Simulation summary

Li4BiScO6 (space group C2) by r2SCAN shifted to the HSE06 gap => refractive index at long wavelengths 1.97, electronic permittivity 3.89, refractive index at 589 nm 2.03, birefringence at long wavelengths 0.071, birefringence at 589 nm 0.080, Abbe number 22
Sr3V2H2O5 (space group Immm) by r2SCAN shifted to the HSE06 gap => refractive index at long wavelengths 2.09, electronic permittivity 4.36, refractive index at 589 nm 2.16, birefringence at long wavelengths 0.083, birefringence at 589 nm 0.092, onset of direct absorption at 1 per μm 3.23 eV
Li3IrH6 (space group Pnma) by r2SCAN shifted to the HSE06 gap => refractive index at long wavelengths 1.96, electronic permittivity 3.86, refractive index at 589 nm 2.01, birefringence at long wavelengths 0.044, birefringence at 589 nm 0.054, Abbe number 29
Pb6(Te2O6)(TeO3)2Br4 (space group C2/m) by r2SCAN shifted to the HSE06 gap => refractive index at long wavelengths 2.22, electronic permittivity 4.91, refractive index at 589 nm 2.31, birefringence at long wavelengths 0.119, birefringence at 589 nm 0.130, Abbe number 19
K3DyY2S6 (space group C2/m) by r2SCAN+rVV10 shifted to the HSE06 gap => refractive index at long wavelengths 2.15, electronic permittivity 4.61, refractive index at 589 nm 2.24, birefringence at long wavelengths 0.096, birefringence at 589 nm 0.121, Abbe number 16
C8H14Cl4CuN4S2 (space group P-1) by r2SCAN+rVV10 shifted to the HSE06 gap => refractive index at long wavelengths 1.76, electronic permittivity 3.11, refractive index at 589 nm 1.82, birefringence at long wavelengths 0.135, birefringence at 589 nm 0.158, onset of direct absorption at 1 per μm 2.04 eV
(ClO2)NbF6 (space group Pmmn) by r2SCAN+rVV10 shifted to the HSE06 gap => refractive index at long wavelengths 1.67, electronic permittivity 2.80, refractive index at 589 nm 1.71, birefringence at long wavelengths 0.158, birefringence at 589 nm 0.169, Abbe number 27
LiEuBS3 (space group Pnma) by r2SCAN shifted to the HSE06 gap => refractive index at long wavelengths 2.29, electronic permittivity 5.24, refractive index at 589 nm 2.76, birefringence at long wavelengths 0.037, birefringence at 589 nm 0.256, onset of direct absorption at 1 per μm 2.02 eV